First-principles data

Formula, System, Method, Remark, Result
interstitial O in amorphous In-Ga-Zn oxide (In:Ga:Zn = 3:1:1), "at a site where it rests at charge 0 as a peroxide ion, with O bonded to In at 2.23 Å, In at 2.26 Å, and O bonded to In at 2.08 Å, Ga at 2.14 Å", HSE06 (relaxed in HSE06), "a learned potential made the glass; not checked against measurements, and a related check on crystals missed; one site in one model", transition level below conduction band (0/-1) -0.24 eV; transition level below conduction band (-1/-2) 0.77 eV; transition level above valence band (0/-2) 2.22 eV; transition level above valence band (0/-1) 2.72 eV; transition level above valence band (-1/-2) 1.71 eV
wurtzite AlN with Er on 50% of the cation sites, "stress-free, one quasi-random Al24Er24N48 cell, single domain", DFT-HSE06, not checked against measurements, elastic constant C11 218 GPa; elastic constant C12 127 GPa; elastic constant C13 118 GPa; elastic constant C33 173 GPa; elastic constant C44 81 GPa
clean tungsten (110) surface, "reaction C4H7O* + H2 → butanal + H* at a full inhibitor layer of butanal (bound by butanal → C4H7O* + ½ H2; 4.0 per nm²), A = 1.48 nm² per cell", RPBE//r²SCAN+rVV10, r2SCAN+rVV10 missed its lab check on layers' densities and losses, "reaction energy (from the separated reactants to the adsorbed products) -0.61 eV; reaction energy (from the separated reactants to the separated products) -0.14 eV; reaction energy (from the separated reactants to the separated products, with the surface annealed) -0.41 eV; desorption energy of the gaseous product 0.48 eV"
the gas-phase dissociative electron attachment e⁻ + GeH2(PH3) → GeH(PH3)⁻ + H, -, B2GP-PLYP-D3(BJ)//ωB97X-D3(BJ), not checked against measurements; a ground state's spin is unsure, thermochemical threshold energy at 0 K 2.31 eV